DFT results

[r2SCAN+rVV10] octafluorocyclobutane adsorbed on bare α-quartz SiO2(0001), closed by siloxane bridges, molecular adsorbate, areal density 0.70 nm⁻²: shortest adsorbate-surface F(ads)···Si(surf) contact (non-bonded) = 3.13 angstrom
[r2SCAN+rVV10] CH2F2 on a clean silicon (100) surface, p(2×2) reconstruction with asymmetric (buckled) dimers, molecular adsorbate, areal density 0.85 nm⁻²: shortest adsorbate-surface F(ads)···Si(surf) contact (non-bonded) = 2.48 angstrom, largest change in d(C–F) from the free to the adsorbed molecule = 0.029 angstrom, largest change in d(C–H) from the free to the adsorbed molecule = -0.003 angstrom